- monoclinic scandium copper silver selenide Sc2CuAgSe4 (space group Cm), pressurized to 3 GPa: SevenNet-l3i5+D3(BJ) (machine-learned potential) mean atomic volume 20.3 Å^3/atom
- rhombohedral Cl6Ge2RbTl (space group R3): DFT (PBEsol) mean atomic volume 28.9 Å^3/atom